First-principles data

Q: What does LDA give for L21 TiNi2Sn?
A: The DOS within ~0.2 eV of EF is 0.632 states/eV per atom and the mean carrier speed at the Fermi energy is 3.155 10⁵ m/s.

Task: estimate the optB88-vdW result for Cu1 Hf1 Ir2 in I4/mmm.
Answer: DOS within ~0.2 eV of EF 0.720 states/eV per atom and mean carrier speed at the Fermi energy 4.024 10⁵ m/s